First-principles data

Task: estimate the r²SCAN result for Mg4In5Bi (Pmmm).
Answer: states at the Fermi level 0.40 per eV per atom

Task: estimate the r²SCAN result for hexagonal ruthenium trioxide (RuO$_{3}$) (P6$_{3}$22, No. 182).
Answer: states at the Fermi level 0.33 per eV per atom

Task: estimate the r2SCAN+rVV10 result for rhombohedral silver zirconium bromide Ag$_{3}$ZrBr$_{8}$ (R$\bar{3}$m, No. 166).
Answer: states at the Fermi level 0.56 per eV per atom

Task: estimate the r²SCAN result for orthorhombic nickel zinc phosphide Ni$_{2}$ZnP (Pnma, No. 62).
Answer: states at the Fermi level 0.26 per eV per atom

Task: estimate the r²SCAN result for trigonal intermetallic Ba$_{3}$Pt$_{2}$ (P$\bar{3}$m1, No. 164).
Answer: states at the Fermi level 0.60 per eV per atom

Task: estimate the r²SCAN result for tetragonal intermetallic TiNi$_{2}$Cu (I4/mmm, No. 139).
Answer: states at the Fermi level 0.43 per eV per atom

Task: estimate the r²SCAN result for monoclinic intermetallic Ca$_{2}$Ag$_{2}$Ga$_{3}$ (C2/m, No. 12).
Answer: states at the Fermi level 0.40 per eV per atom

Task: estimate the r²SCAN result for rhombohedral intermetallic Rh$_{2}$ZnSn$_{4}$ (R$\bar{3}$m, No. 166).
Answer: states at the Fermi level 0.37 per eV per atom

Q: What does r²SCAN give for triclinic intermetallic In$_{6}$GaSn (P$\bar{1}$, No. 2)?
A: The states at the Fermi level is 0.42 per eV per atom.

Q: What does r²SCAN give for orthorhombic intermetallic Rh$_{13}$Ir$_{3}$ (Amm2, No. 38)?
A: The states at the Fermi level is 1.40 per eV per atom.

Q: What does r²SCAN give for monoclinic scandium tungsten indium carbide Sc$_{4}$W$_{2}$In$_{3}$C$_{3}$ (C2/c, No. 15)?
A: The states at the Fermi level is 0.31 per eV per atom.

Task: estimate the r2SCAN+rVV10 result for tetragonal barium gold tin antimonide Ba$_{2}$Au$_{4}$SnSb$_{3}$ (P$\bar{4}$m2, No. 115).
Answer: states at the Fermi level 0.28 per eV per atom